At the LAK on r2SCAN geometries level, an In atom (bonded to 4 O at 2.04 to 2.12 Å) in In-Ga-Zn oxide (amorphous, 4:2:3 metal atomic ratio) (defect-free, quenched sample 2) (remark: such values missed their lab check, which had only other elements; a learned potential made the glass) shows a ¹¹⁵In NQCC (C_Q) of -258 MHz.

At the r²SCAN level, an In atom (bonded to 5 O; 3.74 Å from the defect) at an O vacancy holding one H (charge +1; as H on metal; the missing O was bonded to 1 In, 1 Ga and 1 Zn; nearest metals In at 2.1 Å, Zn at 2.4 Å, Ga at 3.3 Å, In at 3.5 Å and Zn at 3.7 Å) in amorphous InGaZnO4 of low density (5.24 g/cm³) (remark: such values missed their lab check, which had only other elements; a learned potential made the glass; includes a lasting rearrangement of the glass) shows a ¹¹⁵In NQCC (C_Q) of 255 MHz and an asymmetry parameter of the nuclear quadrupole interaction of 0.19.

At the r2SCAN with semicore states level, an In atom (bonded to 6 O at 2.09 to 2.32 Å) in amorphous ternary oxide containing indium and gallium in a mole ratio of 1 to 1 (defect-free, quenched sample 1) (remark: such values missed their lab check, which had only other elements; a learned potential made the glass) shows a ¹¹⁵In NQCC (C_Q) of 274 MHz.

According to r²SCAN, an In atom (bonded to 6 O; 3.63 Å from the defect) at an O vacancy (charge 0; the missing O was bonded to 3 In; nearest metals In at 1.3 Å, In at 1.9 Å, In at 2.6 Å, In at 3.6 Å and Zn at 3.8 Å) in In-Ga-Zn oxide (amorphous, 3:1:2 metal atomic ratio) (remark: such values missed their lab check, which had only other elements; a learned potential made the glass) has a ¹¹⁵In NQCC (C_Q) of -217 MHz and an asymmetry parameter of the nuclear quadrupole interaction of 0.07.

According to r²SCAN, an In atom (bonded to 6 O; 2.76 Å from the defect) at interstitial H (charge +1; as a hydroxyl; nearest metals Ga at 2.3 Å, Ga at 2.3 Å, Zn at 2.7 Å, In at 2.8 Å and Zn at 3.0 Å) in In-Ga-Zn oxide (amorphous, 2:1:2 metal atomic ratio) (remark: such values missed their lab check, which had only other elements; a learned potential made the glass) has a ¹¹⁵In NQCC (C_Q) of -79 MHz and an asymmetry parameter of the nuclear quadrupole interaction of 0.50.

According to r2SCAN with semicore states, an In atom (bonded to 6 O at 2.13 to 2.34 Å) (the lower in coupling of 2 such) in In-Ga-Zn oxide (amorphous, 5:1:3 metal atomic ratio) (defect-free, quenched sample 2) (remark: such values missed their lab check, which had only other elements; a learned potential made the glass) has a ¹¹⁵In NQCC (C_Q) of -140 MHz.

At the r²SCAN level, an In atom (bonded to 4 O at 2.06 to 2.24 Å) in In-Ga-Zn oxide (amorphous, 2:1:1 metal atomic ratio) (defect-free, quenched sample 2) (remark: such values missed their lab check, which had only other elements; a learned potential made the glass) shows a ¹¹⁵In NQCC (C_Q) of 308 MHz and an asymmetry parameter of the nuclear quadrupole interaction of 0.89.

According to LAK on r2SCAN geometries, an In atom (bonded to 6 O; 2.99 Å from the defect) at interstitial H (charge +1; as a hydroxyl; nearest metals Ga at 2.4 Å, Zn at 2.7 Å, In at 2.7 Å, Ga at 2.8 Å and In at 3.0 Å) in amorphous In-Ga-Zn oxide (In:Ga:Zn = 1:2:1) (remark: such values missed their lab check, which had only other elements; a learned potential made the glass) has a ¹¹⁵In NQCC (C_Q) of 132 MHz.

At the LAK on r2SCAN geometries level, an In atom (bonded to 5 O; 3.90 Å from the defect) at interstitial H (charge -1; as H on metal; nearest metals In at 1.7 Å, Zn at 1.9 Å, Ga at 2.3 Å, Ga at 2.9 Å and In at 3.3 Å) in In-Ga-Zn oxide (amorphous, 1:3:2 metal atomic ratio) (remark: such values missed their lab check, which had only other elements; a learned potential made the glass; usually not the lowest form at this charge; the sign means little, as η is near 1) shows a ¹¹⁵In NQCC (C_Q) of -195 MHz.

According to LAK on r2SCAN geometries, an In atom (bonded to 6 O at 2.09 to 2.25 Å) in In-Ga-Zn oxide (amorphous, 2:1:3 metal atomic ratio) (defect-free, quenched sample 1) (remark: such values missed their lab check, which had only other elements; a learned potential made the glass) has a ¹¹⁵In NQCC (C_Q) of -143 MHz.

At the r²SCAN level, an In atom (neighbours O at 2.12, 2.12, 2.14, 2.14 and 2.16 Å; nearest metal Zn at 3.07 Å; 2.2 Å from the defect) at an O vacancy (charge +2; the missing O was bonded to 2 In and 1 Ga; nearest metals In at 2.2 Å, Ga at 2.3 Å, In at 2.6 Å, In at 3.0 Å and Ga at 3.4 Å) in amorphous In-Ga-Zn oxide (In:Ga:Zn = 3:2:1) (remark: such values missed their lab check, which had only other elements; a learned potential made the glass) shows a ¹¹⁵In NQCC (C_Q) of 261 MHz and an asymmetry parameter of the nuclear quadrupole interaction of 0.56.

According to LAK on r2SCAN geometries, an In atom (bonded to 6 O; 3.54 Å from the defect) at interstitial H (charge -1; as H on metal; nearest metals In at 1.9 Å, Zn at 2.0 Å, In at 2.0 Å, Ga at 3.2 Å and In at 3.5 Å) in In-Ga-Zn oxide (amorphous, 4:1:1 metal atomic ratio) (remark: such values missed their lab check, which had only other elements; a learned potential made the glass; usually not the lowest form at this charge) has a ¹¹⁵In NQCC (C_Q) of 233 MHz.

At the HSE06 on r2SCAN geometries level, an In atom (bonded to 5 O; 3.86 Å from the defect) at an O vacancy holding two H (charge +2; as one H on metal and a hydroxyl; the missing O was bonded to 4 Ga; nearest metals Ga at 1.8 Å, Ga at 2.0 Å, Ga at 2.2 Å, Ga at 2.2 Å and Ga at 3.3 Å) in amorphous ternary oxide containing indium and gallium in a mole ratio of 1 to 2 (remark: such values missed their lab check, which had only other elements; a learned potential made the glass) shows a ¹¹⁵In NQCC (C_Q) of -244 MHz.

According to LAK on r2SCAN geometries, an In atom (bonded to 4 O and 1 H; to 5 O without the defect; 1.90 Å from the defect) at interstitial H (charge -1; as H on metal; nearest metals In at 1.9 Å, In at 1.9 Å, In at 2.6 Å, In at 2.6 Å and In at 3.8 Å) in amorphous In2O3 (remark: such values missed their lab check, which had only other elements; a learned potential made the glass; usually not the lowest form at this charge) has a ¹¹⁵In NQCC (C_Q) of 300 MHz.

At the r²SCAN level, an In atom (bonded to 6 O at 2.10 to 2.41 Å) (the lower in coupling of 2 such) in amorphous In-Ga oxide (In:Ga = 3:1) (defect-free, quenched sample 4) (remark: such values missed their lab check, which had only other elements; a learned potential made the glass) shows a ¹¹⁵In NQCC (C_Q) of -136 MHz and an asymmetry parameter of the nuclear quadrupole interaction of 0.47.

According to HSE06 on r2SCAN geometries, an In atom (bonded to 5 O; 3.28 Å from the defect) at an O vacancy holding one H (charge +1; as H on metal; the missing O was bonded to 3 In and 1 Zn; nearest metals Zn at 2.0 Å, In at 2.1 Å, In at 2.2 Å, In at 2.7 Å and Zn at 2.8 Å) in amorphous ternary oxide containing indium and zinc in a mole ratio of 1 to 3 (remark: such values missed their lab check, which had only other elements; a learned potential made the glass) has a ¹¹⁵In NQCC (C_Q) of 214 MHz.

According to LAK on r2SCAN geometries, an In atom (bonded to 5 O; 3.47 Å from the defect) at an O vacancy (charge +2; the missing O was bonded to 3 In; nearest metals In at 2.3 Å, In at 2.5 Å, In at 3.0 Å, In at 3.2 Å and In at 3.5 Å) in In-Ga-Zn oxide (amorphous, 10:1:1 metal atomic ratio) (remark: such values missed their lab check, which had only other elements; a learned potential made the glass; the sign means little, as η is near 1) has a ¹¹⁵In NQCC (C_Q) of -299 MHz.

According to r²SCAN, an In atom (bonded to 6 O at 2.15 to 2.54 Å) in In-Ga-Zn oxide (amorphous, 1:1:2 metal atomic ratio) (defect-free, quenched sample 6) (remark: such values missed their lab check, which had only other elements; a learned potential made the glass) has a ¹¹⁵In NQCC (C_Q) of 192 MHz and an asymmetry parameter of the nuclear quadrupole interaction of 0.34.

According to r²SCAN, an In atom (bonded to 5 O; 2.74 Å from the defect) at interstitial H (charge -1; as H on metal; nearest metals Ga at 1.6 Å, In at 2.7 Å, Zn at 2.8 Å, In at 3.1 Å and Ga at 3.5 Å) in amorphous In-Ga-Zn oxide (In:Ga:Zn = 2:2:1) (remark: such values missed their lab check, which had only other elements; a learned potential made the glass; usually not the lowest form at this charge; includes a lasting rearrangement of the glass) has a ¹¹⁵In NQCC (C_Q) of 215 MHz and an asymmetry parameter of the nuclear quadrupole interaction of 0.68.

According to HSE06 on r2SCAN geometries, an In atom (bonded to 5 O at 2.04 to 2.24 Å) (the lower in coupling of 2 such) in amorphous ternary oxide containing indium and zinc in a mole ratio of 2 to 1 (defect-free, quenched sample 2) (remark: such values missed their lab check, which had only other elements; a learned potential made the glass) has a ¹¹⁵In NQCC (C_Q) of 121 MHz.

At the r2SCAN with semicore states level, an In atom (bonded to 5 O at 2.08 to 2.29 Å) (the higher in coupling of 2 such) in In-Ga-Zn oxide (amorphous, 5:1:6 metal atomic ratio) (defect-free, quenched sample 1) (remark: such values missed their lab check, which had only other elements; a learned potential made the glass) shows a ¹¹⁵In NQCC (C_Q) of 357 MHz.

According to r²SCAN, an In atom (bonded to 5 O; to 6 O without the defect; 2.53 Å from the defect) at an O vacancy holding two H (charge 0; as two H on metals; the missing O was bonded to 4 In; nearest metals In at 2.1 Å, In at 2.1 Å, In at 2.3 Å, In at 2.5 Å and In at 3.5 Å) in amorphous ternary oxide containing indium and zinc in a mole ratio of 1 to 1 (remark: such values missed their lab check, which had only other elements; a learned potential made the glass; includes a lasting rearrangement of the glass) has a ¹¹⁵In NQCC (C_Q) of -214 MHz and an asymmetry parameter of the nuclear quadrupole interaction of 0.84.